Computed values

WOI4 on tetragonal WSi2(112) with Si termination was studied in r2SCAN+rVV10//rev-vdW-DF2 (remark: the same calculation in rev-vdW-DF2 missed its lab check on binding energies; the surface itself rearranges; some starts fell apart, so it may be short-lived), where its harmonic ΔG_ads at 200 °C, 10 Pa equals -2.64 eV, its harmonic ΔG_ads at 300 °C, 10 Pa equals -2.35 eV and its harmonic ΔG_ads at 400 °C, 10 Pa equals -2.06 eV.